Simulation summary

Formula; Symmetry; Method; Result
Ba6TeS5; C2/m; r²SCAN+rVV10; "linear pressure coefficient of Eg -45.2 meV/GPa; theoretical ∂Eg/∂(ln V) 1.95 eV; theoretical volume deformation potential of the minimum direct band gap 2.21 eV; modulus of hydrostatic compression 43.2 GPa"
Sc3SnS6; R-3, No. 148; r2SCAN; "linear pressure coefficient of Eg -47.8 meV/GPa; theoretical ∂Eg/∂(ln V) 3.41 eV; theoretical volume deformation potential of the minimum direct band gap 3.41 eV; modulus of hydrostatic compression 71.3 GPa"
Li2BeGeSe4; I-4, No. 82; r2SCAN; "linear pressure coefficient of Eg -20.2 meV/GPa; theoretical ∂Eg/∂(ln V) 0.86 eV; theoretical volume deformation potential of the minimum direct band gap -2.19 eV; modulus of hydrostatic compression 42.3 GPa"
C4H6Ag2Mo4N6O13; P-1; r²SCAN+rVV10; "linear pressure coefficient of Eg -130 meV/GPa; theoretical ∂Eg/∂(ln V) 4.20 eV; theoretical volume deformation potential of the minimum direct band gap 4.15 eV; modulus of hydrostatic compression 32.3 GPa"
Tl5Se2Cl; P4/ncc; r²SCAN+rVV10; "linear pressure coefficient of Eg -171 meV/GPa; theoretical ∂Eg/∂(ln V) 4.41 eV; theoretical volume deformation potential of the minimum direct band gap 4.41 eV; modulus of hydrostatic compression 25.8 GPa"
C18H28N2O2; P-1, No. 2; r²SCAN+rVV10; "linear pressure coefficient of Eg -46.4 meV/GPa; theoretical ∂Eg/∂(ln V) 0.54 eV; theoretical volume deformation potential of the minimum direct band gap -0.09 eV; modulus of hydrostatic compression 11.6 GPa"
ordered Sr0.5Ca0.5MgF4; I-4, No. 82; r2SCAN; "linear pressure coefficient of Eg 68.9 meV/GPa; theoretical ∂Eg/∂(ln V) -4.78 eV; theoretical volume deformation potential of the minimum direct band gap -5.09 eV; modulus of hydrostatic compression 69.4 GPa"
CoMoF6; R-3, No. 148; r²SCAN+U; "linear pressure coefficient of Eg 20.1 meV/GPa; theoretical ∂Eg/∂(ln V) -0.44 eV; theoretical volume deformation potential of the minimum direct band gap -0.44 eV; volume scaling exponent of the magnetic moment 0.03; modulus of hydrostatic compression 22.2 GPa"